{"formula": "Ta2WCN2", "sg": "Amm2", "xc": "RPBE", "density of states within about 0.2 eV of the Fermi level [states/eV per atom]": 0.054}
{"formula": "Co3Cu2", "sg": "Immm", "case": "under uniaxial strain of -0.8% in the [100] direction", "xc": "LDA", "density of states within about 0.2 eV of the Fermi level [states/eV per atom]": 1.075, "spin polarisation near the Fermi level [%]": -64.99, "largest spin moment on one atom [μB]": 1.454, "energy relative to the unstrained cell [meV/atom]": 0.615, "uniaxial stress, positive in tension [GPa]": -2.070}
{"formula": "NbSSe", "case": "2D sheet, in-plane uniaxial ε = +0.75%, ⊥ shortest lattice translation", "xc": "GFN1-xTB (tight binding)", "density of states within about 0.2 eV of the Fermi level [states/eV per atom]": 1.539, "energy relative to the unstrained cell [meV/atom]": 0.241, "uniaxial stress, positive in tension [N/m]": 0.306}
{"formula": "AsMnNi", "sg": "P-62m", "case": "at 6 GPa", "xc": "r²SCAN", "density of states within about 0.2 eV of the Fermi level [states/eV per atom]": 0.527, "spin polarisation near the Fermi level [%]": -15.56, "largest spin moment on one atom [μB]": 3.480}